[HISS] CoAgCu4 (Amm2), superlattice with 1/1 periodicity: computed band gap = 0.00 eV
[PBEsol] HgSbAs (R3m): volume = 26.1 Å³ per atom
[EAM (force field)] Fe4PtNi (P6/mmm): highest zone-centre vibration of the computed cell = 323.5 cm⁻¹
[r2SCAN] Sc4SbAsS2 (R-3m), 1 + 1 superlattice: formation energy = -1.74 eV per atom
[r2SCAN+D3(BJ)] ZrTa2MoS8 (Cm): volume = 19.8 Å³ per atom
[HSE06] Mo2RhCo (P4/mmm): formation energy = 0.14 eV per atom
[r2SCAN] Pt2Mo-type MoNi2 (Immm): volume = 12.0 Å³ per atom
[PBEsol] BaCaHg2Ge2 (P-3m1), superlattice with 1/1 periodicity: formation energy = -0.56 eV per atom